First-principles data

r2SCAN run on monoclinic O2Zr, Nb-for-Zr substitution paired with a Sr-for-Zr substitution, charge -1 finished: net atomic charge from Bader analysis for one O atom 4.0 Å from the center of the defect = -1.32 e, net atomic charge from Bader analysis for one O atom 4.2 Å from the center of the defect = -1.36 e, net atomic charge from Bader analysis for one O atom 4.3 Å from the center of the defect = -1.34 e